DFT results

| compound | symmetry | method | remark | relative permittivity εr (electronic contribution, averaged over directions) | long-wavelength index of refraction (isotropic average) |
|---|---|---|---|---|---|
| orthorhombic potassium rubidium palladium hydride KRb3Pd2H4 | Amm2 | PBEsol | doubtful | 5.478 | 2.341 |